Simulation summary

r2SCAN meta-GGA predicts that CsSrH3 (space group Pm-3m) has a mean energy to give off all its H2 of 1.67 eV per molecule and a mass that it can give off as H2 of 1.35 %.
r2SCAN meta-GGA gives K2LiMnH6 (space group P-3m1) a mean energy to give off all its H2 of 0.97 eV per molecule and a mass that it can give off as H2 of 4.14 %.